Calculated properties

We ran r2SCAN on monoclinic Pd₃Pt₂NiSi₃ [No. 6] and found that its mean separation ⟨d⟩ between silicon and its 9 closest neighbors is 2.523 Å. We ran PBEsol on orthorhombic Au₄PbSiP₄ [No. 38] and found that its mean separation ⟨d⟩ between silicon and its 9 closest neighbors is 3.010 Å.